Task: estimate the r2SCAN ΔSCF on r2SCAN+rVV10 geometries result for a surface Co atom (bonded to 7 Si, and to Si of the adsorbate; 0.5 Å below the adsorbate-free surface's top heavy atom) beside reacted SiH4 (split into SiH3 (on Co) and H (on Co and Si)) on bare CoSi2(111), ending in a Si-Co-Si trilayer (coverage 0.91 per nm²) (remark: its lab check passed, but had no case like this; other products may be lower).
Answer: Co 2p3/2 core-level shift with respect to the substrate line 0.00 eV, initial-state term of ΔE_B(Co 2p3/2) relative to the substrate line 0.10 eV and Co 2p3/2 final-state shift vs. the substrate line -0.10 eV

Q: What does r2SCAN ΔSCF on r2SCAN+rVV10 geometries give for a surface Co atom (bonded to 9 Co, and to Cl of the adsorbate; 0.1 Å above the adsorbate-free surface's top heavy atom; one of 5 alike) beside the adsorbed product of the step MoO2Cl* → MoO2* + Cl* (earlier: MoO2Cl2 dissociates at its bond to Cl) on pristine Co(0001) (coverage 1.19 × 10¹⁴ cm⁻²) (remark: its lab check passed, but had no case like this; the product may have lower forms; about the mean of a spin-split line)?
A: The Co 2p3/2 core-level shift with respect to the substrate line is -0.10 eV, the initial-state term of ΔE_B(Co 2p3/2) relative to the substrate line is -0.12 eV and the Co 2p3/2 final-state shift vs. the substrate line is 0.02 eV.